Computed values

Within HSE06 hybrid DFT, V_O defect in the interface region of GeO2 on Ge(110) (interface 1, depth 5.2 Å into a-GeO2, 2 germanium neighbors) (remark: one site in one model; one charge is only metastable; a charge may be bound only by the small cell; this method missed its lab check) is found to have a defect level (0/-2) above EV of germanium of 0.81 eV, an EC − Et (0/-2, Ge) of -0.14 eV, a (0/-2) charge transition level above the VBM of amorphous GeO2 of 4.10 eV and an Ec − E(0/-2), amorphous GeO2 of 1.09 eV.